Computed values

We ran DFT (r2SCAN) on RuAl (CsCl prototype), Σ5 (210)[001] symmetric tilt GB, Cu on Ru site (substituting for Ru 1.6 Å from the boundary plane, one solute atom per 1.19 nm²) (remark: not checked against measurements) and found that its energy of the segregated solute minus that of the solute on a substitutional site in bulk RuAl is 0.34 eV.